Computed values

| compound | functional | result |
|---|---|---|
| orthorhombic CrB(010)/tetragonal Ba2PbO4(001) | r2SCAN+rVV10 | shortest interfacial contact distance 1.69 Å; interfacial dipole 2.09 eV |
| tetragonal CrO2(100)/rhombohedral Sb2Te3(0001) | r2SCAN+rVV10 | shortest interfacial contact distance 2.94 Å; interfacial dipole 1.37 eV |
| tetragonal Nb5Se4(110)/monoclinic AlWO4(20-1) | r2SCAN+rVV10 | shortest interfacial contact distance 2.06 Å; interfacial dipole -1.34 eV |
| cubic BeTe(110)/cubic C(110), lattice match 2 | r2SCAN+rVV10 | shortest interfacial contact distance 1.79 Å |
| I4/mmm Sr2ZnN2(001) on Fd-3m MgAl2O4(100) | r2SCAN+rVV10 | shortest interfacial contact distance 1.87 Å |
| hexagonal TiB2(0001)/tetragonal CaMoO4(101) | r2SCAN+rVV10 | shortest interfacial contact distance 2.01 Å; interfacial dipole 2.37 eV |
| Pnma NiSi(001) on P-421m BaSe3(001) | r2SCAN+rVV10 | shortest interfacial contact distance 2.24 Å; interfacial dipole -1.02 eV |
| cubic Ca(100)/rhombohedral Ba3Nb2O8(01-12), lattice match 2 | r2SCAN+rVV10 | shortest interfacial contact distance 2.22 Å; interfacial dipole 1.74 eV |